orthorhombic V3WIr4 in Imm2, orthorhombic was studied in RPA@r²SCAN, where its heat of formation equals -0.49 eV/atom.
Within DFT-PBEsol, trigonal TiCr2O6 in P-31m, trigonal is found to have a heat of formation of -2.31 eV/atom.
monoclinic ordered Hf0.5Zr0.5Mo2O8 in C2, monoclinic was studied in DFT-PBEsol, where its heat of formation equals -2.42 eV/atom.
Within OFR2, tetragonal Sc5Ru4Au in P4/mmm, tetragonal (remark: doubtful: it includes the strain energy of another functional's geometry) is found to have a heat of formation of -0.63 eV/atom.